DFT results

EuTl<sub>3</sub> (P6<sub>3</sub>/mmc) was studied in r²SCAN+rVV10, where its modulus of elasticity in shear equals 9 GPa and its Young's modulus (Y) equals 25 GPa.
Within r2SCAN meta-GGA, ScMo2O6 (P42/mnm) (no spin) is found to have a modulus of elasticity in shear of 88.8 GPa and a Young's modulus (Y) of 237 GPa.
Sc<sub>3</sub>Se<sub>4</sub> (C2/m) was studied in r²SCAN+rVV10, where its modulus of elasticity in shear equals 44 GPa and its Young's modulus (Y) equals 106 GPa.
Within r²SCAN+U+rVV10, FeGa<sub>2</sub>O<sub>4</sub> (Imma) is found to have a modulus of elasticity in shear of 78 GPa and a Young's modulus (Y) of 208 GPa.